Mn2ZrGe2, (100) film, about 8 Å thick (on the ordered crystal's own axes) | HSE | net magnetic moment 1.34 μB/atom